Calculated properties

Ni$_{4}$Ir$_{3}$ (space group #139) by r²SCAN -> volume per atom 12.3 Å³ per atom
Sr$_{2}$Zn$_{4}$AlSi$_{3}$ (space group #115) by r²SCAN -> volume per atom 19.2 Å³ per atom
Sr$_{5}$Au$_{2}$N$_{2}$ (space group #12) by r2SCAN+rVV10 -> volume per atom 29.0 Å³ per atom
quadruple perovskite PrCu3Mn4O12 (space group Im-3) by r2SCAN+U -> volume per atom 9.8 Å³ per atom